CCSD(T) with measured sublimation enthalpies run on reaction 1/2 Al(CH3CH(CH2)CH3)3(g) + IrCl(CO)3(g) → Ir(s) + 1/2 Al(CH3CH(CH2)CH3)Cl2(g) + CH3C(CH2)CH3(g) + 3 CO(g) + 1/2 H2(g) finished: heat of reaction at 298 K (ΔH) = 0.78 eV